First-principles data

According to r²SCAN, the Ti_Si-V_C associate in 4H-SiC (hk configuration, C(h) and Si(k) sites, total magnetic moment 0 μ_B for q = 0 and 1 μ_B for q = -1) (remark: the spin is unsure; a lower electronic state was found; such values missed their lab check) has a lattice relaxation energy in charge state 0, starting from the relaxed structure of charge state -1 of 0.43 eV, a Huang-Rhys parameter for charge state 0, from the relaxed geometry of charge state -1 of 8.7, an effective vibrational quantum ħΩ at charge 0 along the generalized coordinate Q between charge states 0 and -1 of 43 meV, a lattice relaxation energy in charge state -1, starting from the relaxed structure of charge state 0 of 0.44 eV, a Huang-Rhys parameter for charge state -1, from the relaxed geometry of charge state 0 of 8.6 and an effective vibrational quantum ħΩ at charge -1 along the generalized coordinate Q between charge states 0 and -1 of 45 meV.

At the HSE level, W on Hf's site in monoclinic HfO2 (P21/c) (net spin 2 μB at charge -2 and 1 μB at charge -3, in a metastable form at charge -3) (remark: one charge is never the lowest (negative U); the same atoms are lower as another defect; one charge would lose its carrier to a band; from an extrapolated curve; such values missed their lab check) shows a lattice relaxation energy in charge state -3, starting from the relaxed structure of charge state -2 of 0.89 eV and a Huang-Rhys parameter for charge state -3, from the relaxed geometry of charge state -2 of 30.

According to HISS, the Mg_Si-Sn_Si associate in low quartz (SiO2) (total magnetization (μB): 2 for q = +2, 1 for q = +1, metastable minimum for q = +1) (remark: it has rearranged away from the named sites; the same atoms are lower as another defect; such values missed their lab check) has a lattice relaxation energy in charge state +2, starting from the relaxed structure of charge state +1 of 1.59 eV, a Huang-Rhys parameter for charge state +2, from the relaxed geometry of charge state +1 of 39, an effective vibrational quantum ħΩ at charge +2 along the generalized coordinate Q between charge states +2 and +1 of 35 meV, a lattice relaxation energy in charge state +1, starting from the relaxed structure of charge state +2 of 1.70 eV, a Huang-Rhys parameter for charge state +1, from the relaxed geometry of charge state +2 of 35 and an effective vibrational quantum ħΩ at charge +1 along the generalized coordinate Q between charge states +2 and +1 of 42 meV.

According to HSE, a Rh_Si center in beta-Si3N4 (P63/m) (net spin moment: 0 μB for charge +1, 1 μB for charge 0) (remark: such values missed their lab check) has a lattice relaxation energy in charge state +1, starting from the relaxed structure of charge state 0 of 0.67 eV, a Huang-Rhys parameter for charge state +1, from the relaxed geometry of charge state 0 of 13, an effective vibrational quantum ħΩ at charge +1 along the generalized coordinate Q between charge states +1 and 0 of 41 meV, a lattice relaxation energy in charge state 0, starting from the relaxed structure of charge state +1 of 0.73 eV, a Huang-Rhys parameter for charge state 0, from the relaxed geometry of charge state +1 of 14 and an effective vibrational quantum ħΩ at charge 0 along the generalized coordinate Q between charge states +1 and 0 of 43 meV.

At the HSE level, a Si_N center in wurtzite GaN (P63mc) (total magnetization (μB): 1 for q = +4, 0 for q = +3, metastable minimum for q = +4) (remark: it has rearranged away from the named sites; one charge is never the lowest (negative U); the same atoms are lower as another defect; an unsure charge correction; such values missed their lab check) shows a lattice relaxation energy in charge state +4, starting from the relaxed structure of charge state +3 of 0.64 eV, a Huang-Rhys parameter for charge state +4, from the relaxed geometry of charge state +3 of 22, an effective vibrational quantum ħΩ at charge +4 along the generalized coordinate Q between charge states +4 and +3 of 25 meV, a lattice relaxation energy in charge state +3, starting from the relaxed structure of charge state +4 of 0.67 eV, a Huang-Rhys parameter for charge state +3, from the relaxed geometry of charge state +4 of 22 and an effective vibrational quantum ħΩ at charge +3 along the generalized coordinate Q between charge states +4 and +3 of 26 meV.

At the DD-r2SCAN level, the Sn_Si-H_i associate in diamond cubic Si (Fd-3m) (total magnetization (μB): 0 for q = +1, 1 for q = 0, metastable minimum for q = +1) (remark: one charge is never the lowest (negative U); such values missed their lab check) shows a lattice relaxation energy in charge state +1, starting from the relaxed structure of charge state 0 of 0.08 eV, a Huang-Rhys parameter for charge state +1, from the relaxed geometry of charge state 0 of 5.4, an effective vibrational quantum ħΩ at charge +1 along the generalized coordinate Q between charge states +1 and 0 of 15 meV, a lattice relaxation energy in charge state 0, starting from the relaxed structure of charge state +1 of 0.10 eV, a Huang-Rhys parameter for charge state 0, from the relaxed geometry of charge state +1 of 5.9 and an effective vibrational quantum ħΩ at charge 0 along the generalized coordinate Q between charge states +1 and 0 of 17 meV.

At the r²SCAN level, an Os_Ga center in monoclinic InGaZnO4 (P2/m) (ordered cations, spin moment of 2 μB in the +1 charge state and 3 μB in the 0 charge state) (remark: a lower electronic state was found; one charge would lose its carrier to a band; such values missed their lab check) shows a lattice relaxation energy in charge state +1, starting from the relaxed structure of charge state 0 of 1.04 eV, a Huang-Rhys parameter for charge state +1, from the relaxed geometry of charge state 0 of 30, an effective vibrational quantum ħΩ at charge +1 along the generalized coordinate Q between charge states +1 and 0 of 30 meV, an effective vibrational quantum ħΩ at charge 0 along the generalized coordinate Q between charge states +1 and 0 of 24 meV and a full width at half maximum of the emission band at 0 K for hole capture at charge 0 of 0.43 eV.

At the HSE level, a C_i center in alpha-Al2O3 (R-3c) (total magnetization (μB): 0 for q = +4, 1 for q = +3, metastable minimum for q = +3) (remark: the same atoms are lower as another defect; an unsure charge correction; from an extrapolated curve; such values missed their lab check) shows a lattice relaxation energy in charge state +3, starting from the relaxed structure of charge state +4 of 1.68 eV and a Huang-Rhys parameter for charge state +3, from the relaxed geometry of charge state +4 of 33.